Simulation summary

crystal, space group, system, theory, result, observed
Sc2InN3, P-3m1, "ε = +2% along [0001], all other strain components zero", r2SCAN+D3(BJ), "orientationally averaged electronic relative permittivity εr,∞ 8.464; isotropically averaged refractive index n(λ → ∞) 2.909; birefringence n∥ − n⊥ relative to the optic axis -0.014", -
ordered AlP0.375As0.625, Pm, -, GFN1-xTB (tight binding), lowest zone-center optical phonon frequency (negative if imaginary) 41.90 1/cm, -
anatase-type ZrO2, I41/amd, -, optB88-vdW, computed VBM–CBM gap 3.92 eV, ZrO2 (phase not stated): band gap = 5.8 eV (gate oxide)
CGeSi14, P-42m, -, GFN1-xTB (tight binding), elastic constant C44 61.02 GPa, -